- Pd3SeS5 in P3m1: rVV10 G_H 29.58 GPa, modulus of elasticity (Hill average) 76.00 GPa, c11 152.4 GPa, c12 54.99 GPa, c13 37.21 GPa, c33 51.76 GPa
- La2Ag2SiAl in P3m1, trigonal: PET-OMat-S (machine-learned potential) G_H 22.45 GPa, modulus of elasticity (Hill average) 60.10 GPa, c11 107.7 GPa, c12 61.42 GPa, c13 46.87 GPa, c33 63.99 GPa
- Ga3AlN2P2 in P3m1: HSE06 G_H 69.16 GPa, modulus of elasticity (Hill average) 174.2 GPa, c11 211.5 GPa, c12 75.71 GPa, c13 60.37 GPa, c33 276.3 GPa
- MoRu2Ni in P4/mmm, tetragonal: MACE-MPA-0 (machine-learned potential) G_H 127.9 GPa, modulus of elasticity (Hill average) 334.3 GPa, c11 434.1 GPa, c12 209.6 GPa, c13 233.3 GPa, c33 376.4 GPa